| formula | symmetry | system | theory | remark | result |
|---|---|---|---|---|---|
| AlAs | - | oxygen–oxygen complex (O_{As}–O_{As}), charge +2, C2v symmetry, local vibrational mode: the 5th highest of 10 found about its light atoms | r2SCAN | further local modes may be missing; may lie within the host's longitudinal optical band | fraction of the mode's kinetic energy on a nearby Al atom (largest contribution among 3 such atoms) 0.12; mode kinetic energy fraction on the second of the defect's two O atoms 0.09; kinetic energy distribution (KED) fraction for one of the two O atoms in the defect 0.07; highest single-atom kinetic energy fraction of the mode among 4 Al neighbors at 1.94 Å from the defect O atom 0.07; mode kinetic energy fraction on Al at 1.94 Å from the defect O atom (2nd highest value among 4 such neighbors) 0.07; mode kinetic energy fraction on Al at 1.94 Å from the defect O atom (3rd highest value among 4 such neighbors) 0.06 |
| cubic Y2O3 | Ia-3, #206 | zirconium–silicon complex (Zr_{Y}–Si_{Y}), charge -1, C1 symmetry, local vibrational mode: the 2nd highest of 2 found about its light atoms, mainly a stretch of O-Si | r2SCAN | - | fraction of the mode's kinetic energy on one O atom 1.72 Å from the defect Si atom 0.53; fraction of the mode's kinetic energy localized on the defect's Si atom 0.22; fractional contribution to the mode kinetic energy from an O atom in the neighbourhood of the defect 0.07; fraction of the mode's kinetic energy on one O atom 1.71 Å from the defect Si atom 0.02; angular deviation from ⟨110⟩ of the motion of the silicon atom in the defect 21 ° |
| GaN | - | silicon–magnesium complex (Si_{Ga}–Mg_{Ga}), charge 0, C1 symmetry, local vibrational mode: the highest of 9, mainly a stretch of N-Si | r2SCAN | - | fraction of the mode's kinetic energy on one N atom 1.74 Å from the defect Si atom 0.68; fraction of the mode's kinetic energy localized on the defect's Si atom 0.24; vibration angle of the defect's Si atom with respect to the c-axis 70 ° |
| HfO2 | Pca21, #29 | nitrogen-on-oxygen substitution (N_{O}), charge +3, at a 3-fold site of O, C1 symmetry, local vibrational mode: the 2nd highest of 2, an asymmetric O-N-Hf stretch | r2SCAN | may lie within the host's longitudinal optical band | fraction of the mode's kinetic energy localized on the defect's N atom 0.63; fraction of the mode's kinetic energy on one O atom 1.46 Å from the defect N atom 0.27 |